SiS2 (silicon disulfide) (P6_322); rev-vdW-DF2; lowest optical phonon at the zone centre (negative if imaginary) -179.9 cm⁻¹
SrAgO2 (C2/m), -1.2% axial strain in the [001] direction; PBEsol; lowest optical phonon at the zone centre (negative if imaginary) 61.89 cm⁻¹
MgInGa4Se8 (F-43m); PBEsol; lowest optical phonon at the zone centre (negative if imaginary) 44.60 cm⁻¹
Sr2Sc2O5 (C2/m); MACE-MPA-0 (machine-learned potential); lowest optical phonon at the zone centre (negative if imaginary) 103.3 cm⁻¹
Ni5Ge (Cmmm); HSE06 (remark: doubtful: the result may have an error that comes from the set-up or the analysis); lowest optical phonon at the zone centre (negative if imaginary) -159.9 cm⁻¹
CaHgCl2 (R-3m); PBEsol; lowest optical phonon at the zone centre (negative if imaginary) 14.03 cm⁻¹; mean electronic relative permittivity 3.336; long-wavelength refractive index (mean over directions) 1.827; birefringence (extraordinary less ordinary index) -0.144
GaAlTeS (P3m1); LDA; lowest optical phonon at the zone centre (negative if imaginary) 68.08 cm⁻¹
LuMoO4F (P-1); PBEsol; lowest optical phonon at the zone centre (negative if imaginary) 61.50 cm⁻¹; mean electronic relative permittivity 3.387; long-wavelength refractive index (mean over directions) 1.840
Ca2SiF8 (C2/m), using the Sr2SiF8 cell parameters; PBEsol; lowest optical phonon at the zone centre (negative if imaginary) 84.89 cm⁻¹; mean electronic relative permittivity 2.084; long-wavelength refractive index (mean over directions) 1.444
Ga2In4N3As3 (Pmm2); PET-OMAD-S (machine-learned potential); lowest optical phonon at the zone centre (negative if imaginary) 39.88 cm⁻¹
Li4Zr2Se3S3 (Cm); PET-OMat-S+D3(BJ) (machine-learned potential); lowest optical phonon at the zone centre (negative if imaginary) 44.54 cm⁻¹
delta-Pd2Al3, pressurized to 1.5 GPa; optB88-vdW; lowest optical phonon at the zone centre (negative if imaginary) 132.2 cm⁻¹
TiCoGe (P-62m), -3.6% [11-20] uniaxial strain, lateral dimensions fixed; PET-OMat-S (machine-learned potential); lowest optical phonon at the zone centre (negative if imaginary) 26.58 cm⁻¹
CuNiSn4 (R-3m); SevenNet-l3i5 (machine-learned potential); lowest optical phonon at the zone centre (negative if imaginary) 41.63 cm⁻¹
MgCd2S2Te (P3m1), at 1.5 GPa; r2SCAN; lowest optical phonon at the zone centre (negative if imaginary) 30.28 cm⁻¹
SbInF6 (R-3); PET-OMat-S (machine-learned potential); lowest optical phonon at the zone centre (negative if imaginary) 68.47 cm⁻¹
Cu3PtGa4 (P4/mmm); PBEsol; lowest optical phonon at the zone centre (negative if imaginary) 19.62 cm⁻¹
Ba2FeH6 (Fm-3m); HSE06; lowest optical phonon at the zone centre (negative if imaginary) 105.4 cm⁻¹
BeZnS2 (I-42d); SG4; lowest optical phonon at the zone centre (negative if imaginary) 108.9 cm⁻¹
WRh5Al4 (P4/mmm); SevenNet-l3i5 (machine-learned potential); lowest optical phonon at the zone centre (negative if imaginary) 56.22 cm⁻¹
IrPtCuAl (F-43m); MACE-MPA-0 (machine-learned potential); lowest optical phonon at the zone centre (negative if imaginary) 131.7 cm⁻¹
ordered Hf0.75Zr0.25O2 (P-4m2); r2SCAN; lowest optical phonon at the zone centre (negative if imaginary) 28.18 cm⁻¹; mean lattice thermal conductivity at 300 K 3.234 W/(m K); lattice thermal conductivity across the c axis at 300 K 3.503 W/(m K); lattice thermal conductivity along the c axis at 300 K 2.697 W/(m K); mean lattice thermal conductivity at 300 K with a single isotope of each element 3.237 W/(m K)
SrSb2Sc2O7 (R32); PBEsol; lowest optical phonon at the zone centre (negative if imaginary) 31.28 cm⁻¹; mean electronic relative permittivity 3.705; long-wavelength refractive index (mean over directions) 1.925
In3GaAlSb5 (R3m), +1.5% shear strain between [0001] and [1-100]; r2SCAN; lowest optical phonon at the zone centre (negative if imaginary) 28.14 cm⁻¹
Zn3Se2Te (I-4m2); PBEsol; lowest optical phonon at the zone centre (negative if imaginary) 48.86 cm⁻¹
pyrite-type SiO2 (Pa-3), at 6 GPa; BKS (force field); lowest optical phonon at the zone centre (negative if imaginary) 306.7 cm⁻¹
trigonal Se (P3121), +3.38% shear strain between [0001] and [1-100]; rev-vdW-DF2; lowest optical phonon at the zone centre (negative if imaginary) 113.6 cm⁻¹
TiSnTe4 (P3m1), (0001)-plane biaxial strain: -0.75%; rVV10; lowest optical phonon at the zone centre (negative if imaginary) 15.00 cm⁻¹
SrAg2S2 (I41/amd); HSE06; lowest optical phonon at the zone centre (negative if imaginary) 20.44 cm⁻¹
NbNiPt (C2/c); PBEsol; lowest optical phonon at the zone centre (negative if imaginary) 89.96 cm⁻¹
InGaAl2Sb4 (P-4m2), pressurized to 3 GPa; PET-OMAD-S+D3(BJ) (machine-learned potential); lowest optical phonon at the zone centre (negative if imaginary) 31.14 cm⁻¹; mean lattice thermal conductivity at 300 K 6.770 W/(m K); lattice thermal conductivity across the c axis at 300 K 7.790 W/(m K); lattice thermal conductivity along the c axis at 300 K 4.729 W/(m K); mean lattice thermal conductivity at 300 K with a single isotope of each element 6.817 W/(m K)
Sc3N2 (P-3m1), (0001)-plane biaxial strain: +0.5%; HSE06; lowest optical phonon at the zone centre (negative if imaginary) 153.3 cm⁻¹